Computed values

rutile TiO2 in P42/mnm, Mg on Ti's site next to a vacancy of O, charge -1, spin 1/2, about C1 symmetry, nucleus: O with 3 Ti at 1.88 to 2.04 Å, 2.04 Å from the atom with the most spin, mean of 2 alike
functional: PBEsol on HSE06 geometries
remark: the sign means little, as η is near 1
quadrupole coupling eQVzz/h of ¹⁷O: 0.92 MHz

tetragonal HfSiO4 in I41/amd, (B_Si + F_O) complex, charge +1, spin 1/2, about Cs symmetry, nucleus: O with 1 Si at 1.63 Å and 2 Hf at 2.09 to 2.34 Å, 2.85 Å from the atom with the most spin, mean of 2 alike
functional: r²SCAN on HSE06 geometries
remark: the sign means little, as η is near 1
quadrupole coupling eQVzz/h of ¹⁷O: 2.57 MHz

monoclinic ZrO2 in P21/c, Mg on Zr's site next to interstitial H, charge 0, spin 1/2, about C1 symmetry, nucleus: O with 3 Zr at 2.08 to 2.17 Å and 1 O at 2.35 Å, 2.35 Å from the atom with the most spin
functional: r²SCAN on HSE06 geometries
remark: this charge is never the stable one
quadrupole coupling eQVzz/h of ¹⁷O: -3.62 MHz
net spin on the atom (in its Voronoi cell): 0.243 electrons

periclase (MgO), (F_O + Sc_Mg) complex, charge +1, spin 1/2, about C2v symmetry, nucleus: O with 5 Mg at 2.04 to 2.13 Å and 1 Sc at 2.20 Å, 2.2 Å from the atom with the most spin, mean of 2 alike
functional: r²SCAN on HSE06 geometries
quadrupole coupling eQVzz/h of ¹⁷O: -0.50 MHz
net spin on the atom (in its Voronoi cell): 0.044 electrons